Formula & Space group & Functional & Average sound velocity v$_{m}$ [km/s] & Highest acoustic velocity v$_{max}$ over all propagation directions [km/s] & Lowest elastic wave velocity along any direction [km/s] & Polycrystalline acoustic impedance [MRayl] & κ$_{min}$ (Cahill, 300 K) [W/(m·K)] \\
\hline
SO$_{3}$ & No. 9 & r2SCAN & 1.73 & 5.93 & 0.97 & 7.4 & 0.62 \\